Simulation summary

Within r²SCAN, a Zn atom (bonded to 3 O and 1 H; to 4 O without the defect; 1.56 Å from the defect) at an O vacancy holding one H (charge -1; as H on metal; the missing O was bonded to 1 In and 3 Zn; nearest metals Zn at 1.6 Å, Zn at 1.8 Å, In at 2.0 Å, Zn at 2.1 Å and Zn at 3.5 Å) in amorphous oxide with a metal composition of In:Ga:Zn = 1:1:4 (remark: such values missed their lab check; a learned potential made the glass; it may ionize in a larger cell; metals trap two of the electrons, and in HSE06 such forms are almost never as stable as charge +1) is found to have a ⁶⁷Zn quadrupolar coupling constant C_Q of 24.1 MHz and an asymmetry parameter of the nuclear quadrupole interaction of 0.62.
The reaction O-H* + MoCl5 → O-MoCl4* + HCl at a full inhibitor layer of pyrrole (bound by pyrrole + OH* → C4H4N* + H2O; 2.7 per nm²) on amorphous Al₂O₃ with 7.2 OH per 100 Å² of surface (1.11 nm² supercell) was studied in rev-vdW-DF2//r²SCAN+rVV10 (remark: not checked against measurements; one patch of a glass that a learned potential made; the separated products may be too high; the slab has a lower form), where its overall reaction energy, separated reactants to separated products equals -0.43 eV.
the aqueous equilibrium [Al(C6H4O2)(H2O)4]⁺ + C6H4O2²⁻ ⇌ [Al(C6H4O2)2(H2O)2]⁻ + 2 H2O (ligand, in any protonation state: catecholate) was studied in LC-ωPBE-D3(BJ)/SMD//B3LYP-D4 with no outer waters (remark: the same calculation in ωB97M-V/SMD missed its lab check; the method's mean absolute error on like measurements is 8.8 log units), where its decadic logarithm of the complexation constant at 25 °C equals 34.0.
Within PBEsol, Mn at the coincidence boundary between Cu (001) and TiN (001) (area per solute 0.83 nm², supercell with 13:9 surface cells, rotation angle 33.7°, in-plane strains in TiN of 1.5% and 1.5%) (remark: the same calculation in r2SCAN missed its lab check; an idealized interface, with no sites tried inside the TiN) is found to have a change in ideal work of separation per segregant atom, Rice-Wang thermodynamic model, segregant on the TiN fracture surface (negative if embrittling) of 2.75 eV.